DFT results

Task: estimate the HSE result for a Si dangling bond (backed by three O) near the interface of SiO2 on the polar faces of 4H-SiC (4.6 Å into the amorphous SiO2 from interface 1, the Si face, (0001), of 4H-SiC against SiO2) (remark: one site in one model; shallow levels aren't counted).
Answer: equilibrium charge state for EF = E_VBM of 4H-SiC 1 e and stable charge state for EF at the 4H-SiC conduction band minimum -1 e